{"formula": "dipolar dissociation (DD) channel e⁻ + ZrF(NH₂) → [NH₂]⁻ + [ZrF]⁺ + e⁻ (gas phase)", "xc": "CCSD(T)//ωB97X-D3(BJ)", "remark": "not checked against measurements; a ground state's spin is unsure", "thermochemical threshold energy at 0 K [eV]": 10.32}
{"formula": "cubic Rh", "sg": "Fm-3m", "case": "freestanding 1.1-nm-thick (111)-oriented thin film, slab of 5 atomic layers, ordered Cl adlayer (8 atoms/nm²) on the top surface", "xc": "r2SCAN", "height of Cl above the film's highest atom [Å]": 1.88, "shortest distance from adsorbed Cl to Rh [Å]": 2.38, "shortest distance from adsorbed Cl to Cl [Å]": 2.69}